Calculated properties

compound	symmetry	functional	average electron effective mass [m_0]
terbium indium sulfide (Tb3InS6)	Pnnm	r²SCAN	0.55
Fe2I5Br	P1	r²SCAN+U+rVV10	4.60
monoclinic CaFeO3	-	HSE	0.51
mercury vanadium bromide (HgVBr2)	P2/c	r²SCAN+U+rVV10	0.38